Q: What does PBEsol give for YGa2AlN4 in No. 25?
A: The S-wave velocity of the polycrystalline material is 3.382 km/s and the Debye temperature ΘD from the average sound velocity is 486.9 K.

Q: What does PBEsol give for Al6P3As2Sb in No. 25?
A: The S-wave velocity of the polycrystalline material is 3.508 km/s and the Debye temperature ΘD from the average sound velocity is 411.8 K.

Task: estimate the GAM result for Al2AsSb in No. 115.
Answer: S-wave velocity of the polycrystalline material 3.022 km/s and Debye temperature ΘD from the average sound velocity 330.6 K

Q: What does PBEsol give for BeCdZn2S4 in No. 38?
A: The S-wave velocity of the polycrystalline material is 2.725 km/s and the Debye temperature ΘD from the average sound velocity is 339.3 K.